DFT results

Within r²SCAN, Lu2MnCo2 (Immm) (remark: doubtful) is found to have a V/N of 17 A^3/atom. Within HSE03, Heusler ScCo<sub>2</sub>Sn is found to have a calculated E<sub>gap</sub> of 0.0 eV. Pd1 Rh2 (I4/mmm) was studied in HSE, where its bulk modulus B<sub>0</sub> equals 241 GPa. Within HISS+SOC, RuCu3 (P-6m2) is found to have a V/N of 12 A^3/atom. Hg1 Rb2 Se1 (Fm-3m) was studied in WC, where its V/N equals 34 A^3/atom. Within HSE, In1 Pd1 (P6<sub>3</sub>/mmc) (remark: doubtful) is found to have a ⟨v<sub>F</sub>⟩ of 9.670 10⁵ m/s. Within PET-MAD-S 1.6 (machine-learned potential), WMoO6 (R3m) (+2% uniaxial strain along [0001]) (remark: without LO-TO splitting) is found to have a highest Γ-point phonon frequency of 1027 cm^-1. Within HSE, ZrSi4C2Ge3 (Imm2) is found to have a calculated E<sub>gap</sub> of 0.0 eV.